Computed values

compound; symmetry; method; electron effective mass [m_e]
xenotime-type scandium arsenate; -; r2SCAN meta-GGA; 0.62
InSb3Se6; P21/m; r2SCAN+rVV10; 0.42